{"compound": "BiInS2", "space_group": "R-3m, rhombohedral", "method": "DFT (r2SCAN)", "E_f [eV/atom]": -0.40}
{"compound": "CsB3Se5", "space_group": "P21", "method": "r2SCAN+rVV10", "E_f [eV/atom]": -0.44}
{"compound": "LiAlAs2", "space_group": "P-421m", "method": "r2SCANh", "E_f [eV/atom]": -0.59}
{"compound": "HfN4TaTi2", "space_group": "P-6m2, hexagonal", "method": "DFT (r2SCAN)", "E_f [eV/atom]": -1.71}
{"compound": "DyGa", "space_group": "Cmcm, orthorhombic", "method": "DFT (r2SCAN)", "E_f [eV/atom]": -0.75}
{"compound": "O4Sn2Ti", "space_group": "Pbam, orthorhombic", "method": "r2SCAN+rVV10", "E_f [eV/atom]": -2.26}
{"compound": "AISe", "space_group": "Cmmm, orthorhombic", "method": "r2SCAN+rVV10", "E_f [eV/atom]": -0.44, "experiment": "AgInSe2 (I-42d): formation enthalpy -241.8 kJ/mol"}
{"compound": "Cl6Cs2HgSb", "space_group": "Fm-3m, cubic", "method": "r2SCAN+rVV10", "E_f [eV/atom]": -1.51}